[HSE06] tetragonal MgCaP (#139), (100) slab, film 6.1 angstroms in thickness: calculated band gap = 0.00 eV